DFT results

Calculations on Mg<sub>2</sub>Zn<sub>3</sub>O<sub>5</sub> (Cm) with DFT-LDA yield a mean atomic volume of 11.6 Å³ per atom. Calculations on a neutral Te-on-Se antisite defect (Te<sub>Se</sub>) (site 3 of 5) in a sheet of Hf<sub>2</sub>ZrSe<sub>5</sub>Te (27-atom cell, chemical potentials of the pure elements) with PET-OMat-S (machine-learned potential) yield a formation enthalpy of 0.77 eV.